Calculated properties

Q: What does r²SCAN give for Mg6SnS8 (Fm-3m)?
A: The reciprocal of the direction-averaged inverse hole effective mass is 0.799 m_e.

Task: estimate the r²SCAN0 result for In4AlGaP2As4 (Cm).
Answer: calculated band gap 1.7 eV

Q: What does GGA-PBEsol give for Na₂Mg₂PAs (#99)?
A: The B0 is 37 GPa.

Task: estimate the PET-OMAD-S (machine-learned potential) result for RbAsTe₂ (#160).
Answer: arithmetic mean of the Voigt and Reuss shear moduli 14.53 GPa, Hill Young's modulus EH 37.33 GPa, C11 43.93 GPa, C12 19.37 GPa, C13 20.22 GPa and C33 53.62 GPa